Computed values

| formula | system | functional | remark | result |
|---|---|---|---|---|
| Cl_i in a-Ga-Zn-O (Ga:Zn = 5:1) | relative to ½Cl2 with E_F at the conduction band minimum, for a site whose q = -1 configuration is chloride, Cl bridging two Zn atoms at 2.24 and 2.45 Å | DD-PBE0 | a learned potential made the glass; not checked against measurements; one site in one model; includes a lasting rearrangement of the glass | formation energy in charge state -1 -1.83 eV |
| bare Ru(0001) | band of the antisymmetric C-H stretch of CH3 bonded to Al (2 modes per cell) at the reacting site before the step AlMe2* → AlMe* + Me* (earlier: AlMe3 monomer dissociates at its bond to Me), 1.0 nm² cell | DFT (PBEsol) | not checked against measurements; one Me had left the Al atom beforehand, which the equation doesn't show; other bonds also changed, which the equation doesn't show | infrared band strength per cell for out-of-plane polarisation 0.0 km/mol |